DFT results

Q: What does PET-MAD-S 1.6 (machine-learned potential) give for TiCu4(100) (Pnma, #62) (8.9-Å-thick slab)?
A: The surface energy per unit area is 1.95 J m⁻².